Simulation summary

BiCs₃Nb₂O₉ [No. 164]
functional: r²SCAN
E_form: -2.03 eV per atom